3C-SiC (F-43m), B on C's site next to B on C's site, in its lowest form at each charge; r2SCAN (remark: not checked against measurements); relaxation volume in charge state +1 with the Fermi level at the valence band maximum: 8.9 Å^3; relaxation volume of the defect with charge +1, electron chemical potential at the CBM: 8.4 Å^3; lower bound over defect orientations of the formation energy change per unit tensile biaxial strain in the (001) plane, charge +1, Fermi level at VBM: -205 meV/%; maximum dE_f/dε over defect orientations for biaxial tensile strain in the (001) plane, q = +1, EF at the VBM: -99 meV/%; rate of change of the formation energy with uniaxial-stress tensile strain along [110], q = +1, Fermi energy at the valence band edge, lowest value over orientations: -166 meV/%; maximum strain derivative of the defect formation energy over orientations, uniaxial tension along [110], charge state +1, Fermi level at the VBM: 61 meV/%
diamond cubic Si, C_i-C_Si associate, charge-state-specific ground-state geometry; DD-r²SCAN; relaxation volume in charge state -1 with the Fermi level at the valence band maximum: -8.8 Å^3; relaxation volume of the defect with charge -1, electron chemical potential at the CBM: -6.1 Å^3; lower bound over defect orientations of the formation energy change per unit tensile biaxial strain in the (001) plane, charge -1, Fermi level at VBM: -36 meV/%; maximum dE_f/dε over defect orientations for biaxial tensile strain in the (001) plane, q = -1, EF at the VBM: 279 meV/%; rate of change of the formation energy with uniaxial-stress tensile strain along [110], q = -1, Fermi energy at the valence band edge, lowest value over orientations: -17 meV/%; maximum strain derivative of the defect formation energy over orientations, uniaxial tension along [110], charge state -1, Fermi level at the VBM: 132 meV/%
wurtzite AlN (P63mc), Hg on Al's site, in its lowest form at each charge; HSE06 (remark: not checked against measurements); relaxation volume ΔV_rel of the 0 charge state: 11.0 Å^3; formation energy sensitivity to equibiaxial tensile strain in the (001) plane for the defect with charge 0, ∂E_form/∂ε: -253 meV/%; strain coefficient of the formation energy for uniaxial stress along [100], tension positive, charge state q = 0: -90 meV/%
polar orthorhombic HfO2 (Pca2_1), Mg_i defect, in the lowest-energy configuration along its migration path; HSE06 (remark: not checked against measurements); relaxation volume in charge state +2 with the Fermi level at the valence band maximum: 16.3 Å^3; relaxation volume of the defect with charge +2, electron chemical potential at the CBM: 19.1 Å^3